Task: estimate the DFT-r2SCAN result for CsKSe [Pnma].
Answer: calculated electronic band gap 2.72 eV

Q: What does DFT-r2SCAN give for the copper indium gallium sulfide Cu₅In₂Ga₃S₁₀ [I4̄]?
A: The cell volume per atom is 19.6 Å^3/atom.

Task: estimate the r2SCAN+U result for Mn4B6PoO12 [I-43m].
Answer: largest atom-resolved magnetic moment 4.10 Bohr magnetons, μ_0M_s 0.00 T and energetic preference for ferromagnetism over the lowest-lying alternative ordering -16.2 meV per magnetic atom

Task: estimate the r2SCAN+rVV10 result for the neodymium palladium antimonide Nd₂Pd₃Sb₄ [P2₁/m].
Answer: E_f -0.91 eV/atom